Computed values

When the reaction In-O + H2 → In-H + H-O of one molecule with one In-O bond in amorphous InGaZnO4 (at one 2.19 Å bond picked as typical, with the attacked In bonded to 6 O, and the leaving O to 4 In at angles of 108°, 112° and 139° to the bond, with the molecule beside it, before it reacts) is calculated with r²SCAN+rVV10 (remark: a learned potential made the glass), the partial charge of the attacked indium from Bader analysis is 1.94 e, the partial charge (Bader) on the leaving O is -1.27 e, the partial charge (Bader) on the attacking H of the molecule is 0.05 e and the Bader effective charge of the H atom that undergoes transfer is -0.09 e.